DFT results

[r2SCAN shifted to the HSE06 gap] AgSeF5 (Cc): direct-transition absorption onset at α = 1 × 10⁴ cm⁻¹ = 5.65 eV, calculated energy difference ΔE (absorption onset minus band gap) = 0.14 eV, direct-transition absorption onset at α = 10 × 10⁴ cm⁻¹ = 6.23 eV, direct-transition absorption coefficient α(589 nm) = 0.00 per μm, ideal solar cell efficiency for a 0.5 μm thick absorber with direct absorption only = 0.0 %
[r2SCAN+rVV10 shifted to the HSE06 gap] C₂₀H₁₅FN₂O₂ (P1̄): direct-transition absorption onset at α = 1 × 10⁴ cm⁻¹ = 3.68 eV, calculated energy difference ΔE (absorption onset minus band gap) = 0.03 eV, direct-transition absorption onset at α = 10 × 10⁴ cm⁻¹ = 3.99 eV, direct-transition absorption coefficient α(589 nm) = 0.00 per μm, ideal solar cell efficiency for a 0.5 μm thick absorber with direct absorption only = 0.6 %
[r2SCAN shifted to the HSE06 gap] RbK(NO₃)₂ (C2/c): direct-transition absorption onset at α = 1 × 10⁴ cm⁻¹ = 6.47 eV, calculated energy difference ΔE (absorption onset minus band gap) = 1.31 eV, direct-transition absorption onset at α = 10 × 10⁴ cm⁻¹ = 6.58 eV, direct-transition absorption coefficient α(589 nm) = 0.00 per μm, ideal solar cell efficiency for a 0.5 μm thick absorber with direct absorption only = 0.0 %
[r2SCAN shifted to the HSE06 gap] Rb₂CdNp₃O₁₂ (C2/c): direct-transition absorption onset at α = 1 × 10⁴ cm⁻¹ = 2.94 eV, calculated energy difference ΔE (absorption onset minus band gap) = 0.04 eV, direct-transition absorption onset at α = 10 × 10⁴ cm⁻¹ = 4.29 eV, direct-transition absorption coefficient α(589 nm) = 0.00 per μm, ideal solar cell efficiency for a 0.5 μm thick absorber with direct absorption only = 1.4 %